When an excess fluorine atom in a-Ti42C17N41 (in one cell, at the highest saddle of the easiest endless path, with nearby atoms Ti 1.97, Ti 2.23, N 2.37 Å away, without zero-point energy) is calculated with RPBE on rescaled r²SCAN geometries (remark: not checked against measurements; for H in metallic glasses such barriers are mostly above the measured ones; a learned potential made the glass), the activation energy of permeation (per atom, from F2 gas) is -1.48 eV and the activation energy of diffusion is 2.32 eV.